1. MgHgS$_2$ (magnesium mercury sulfide) (space group R$\bar{3}$m), under biaxial strain of +1% in the (0001) plane: PET-OMAD-S+D3(BJ) (machine-learned potential) strain-induced change in total energy 1.090 meV/atom, ⟨σ$_∥$⟩ (tension positive) 0.741 GPa
2. Y-Pd-Ga compound Y$_3$Pd$_2$Ga (space group P4/mmm): SG4 D(E) averaged from about 0.2 eV below to about 0.2 eV above E$_F$ 0.592 states/eV per atom
3. KNaN$_2$Cl (space group C2/m): hybrid DFT (HSE06) D(E) averaged from about 0.4 eV below to about 0.4 eV above E$_F$ 0.310 states/eV per atom, ΔE$_{mix}$ vs. C2/m K$_2$N$_2$Cl and C2/m Na$_2$N$_2$Cl 18.31 meV/atom
4. FrMnCl3 (space group P63/mmc): r2SCAN+rVV10 (remark: not the ground state) atomic volume 28.6 A^3/atom